Simulation summary

[HSE06-D3(BJ)//r2SCAN+rVV10] amorphous HfO2 with 6.7×10¹⁴ OH/cm², reaction O-H* + HfCpCl3 → O-Hf(C5H5)Cl2* + HCl (HfCpCl3 = trichloro(cyclopentadienyl)hafnium), simulation cell cross-section 1.19 nm² (remark: r2SCAN+rVV10 missed its lab check on barriers; from a constrained structure, not a true saddle; one patch of a glass that a learned potential made): activation barrier (from the adsorbed state) = 1.14 eV, transition-state energy (relative to the separated reactants) = -1.41 eV
[transition-state theory on r2SCAN+rVV10] clean (0001) facet of Ru, (2,4-dimethylpentadienyl)(ethylcyclopentadienyl)ruthenium adsorbed on a full inhibitor layer of trimethoxy(propyl)silane (bound by Si(nPr)(OMe)3 → SiC6H15O3* + ½ H2; 1.9 per nm²), at a gas pressure of 10 Pa, in a 1.57 nm² simulation cell (remark: not checked against measurements; with estimated vibrations): log10 of the equilibrium fractional coverage by the intact molecule, ignoring reactions (250 °C) = -8.5
[r²SCAN] amorphous InGaZnO4, Ga atom (neighbours O at 1.84, 1.87 and 1.89 Å; H at 1.60 Å; nearest metal Zn at 2.72 Å; 1.6 Å from the defect) at interstitial H (charge -1; as H on metal; nearest metals Ga at 1.6 Å, Zn at 1.8 Å, Zn at 2.9 Å, Ga at 3.1 Å and Zn at 3.5 Å) (remark: such values missed their lab check; a learned potential made the glass; usually not the lowest form at this charge; includes a lasting rearrangement of the glass): quadrupole coupling C_Q of ⁷¹Ga = 13.3 MHz, field-gradient asymmetry η = 0.68
[RPBE] N/Cu(111) adsorption system (θ_N = 1/4 ML) (remark: the added element's arrangement is assumed): work function = 5.65 eV
[r2SCAN+rVV10] densified form of amorphous SiO2, one N2 molecule, saddle point at a single cell's diffusion bottleneck, in an Si9O9 ring, centered 2.12 Å from the closest atom of the guest-free glass, closest contact d(N–O) = 2.42 Å (remark: the glass is a bond-switching model): harmonic wavenumber of the guest with the glass held still (highest mode) = 2490 cm-1, harmonic wavenumber of the guest with the glass held still (2nd highest mode) = 400 cm-1, harmonic wavenumber of the guest with the glass held still (3rd highest mode) = 290 cm-1, harmonic wavenumber of the guest with the glass held still (4th highest mode) = 280 cm-1, harmonic wavenumber of the guest with the glass held still (5th highest mode) = 220 cm-1
[r²SCAN] diamond cubic Si, substitutional N atom neighboring a substitutional Ge atom (N_Si–Ge_Si), charge -1, C3v symmetry, local vibrational mode: the only one, 2-fold degenerate: isotope shift of the harmonic wavenumber (¹⁵N in place of ¹⁴N at the defect's N) = -17.9 cm-1
[harmonic transition-state theory on r2SCAN+rVV10//rev-vdW-DF2] the reaction MoCl4* → MoCl3* + Cl* on Mo(110) precovered with 5.3 Cl per nm², 1.12 nm² cell (remark: the same calculation in rev-vdW-DF2 missed its lab check on clean surfaces' barriers; the layer rearranges into a higher form than its reference, and a lower one may exist; it may split as it lands; may be too fast, as any rise to the separated fragments isn't counted; further bonds break past the saddle): log10 of the forward rate constant in s⁻¹ (200 °C) = 3.5, log10 of the forward rate constant in s⁻¹ (300 °C) = 5.2, log10 of the forward rate constant in s⁻¹ (400 °C) = 6.3
[HSE06-D3(BJ)//r2SCAN+rVV10] amorphous Al2O3 with 7.2×10¹⁴ OH/cm², reaction [C2H5O]* + Mo(cht)(CO)3 → [C2H5O]Mo(cht)(CO)2* + CO (Mo(cht)(CO)3 = tricarbonyl(cycloheptatriene)molybdenum) at a full inhibitor layer of ethanol (bound by EtOH + OH* → C2H5O* + H2O; 5.4 per nm²), less one molecule per cell,, simulation cell cross-section 1.11 nm² (remark: not checked against measurements; a spectator ligand has slipped on or left its metal; from a constrained structure, not a true saddle; one patch of a glass that a learned potential made; the slab has a lower form): transition-state energy (relative to the separated reactants) = 0.39 eV, activation barrier (from the adsorbed state) = 1.34 eV